Computed values

Within DFT-HSE06, VUNaO₆ in P2₁/c is found to have a calculated smallest direct gap of 3.85 eV, a bandgap calculated with spin–orbit coupling (SOC) of 3.63 eV and a calculated direct band gap with SOC of 3.63 eV. Within DFT-r2SCAN, YLaSb₂O₈ in I4̄ is found to have a shortest Sb–O bond length of 1.89 Å, a shortest Y–O bond length of 2.36 Å and a shortest La–O bond length of 2.45 Å.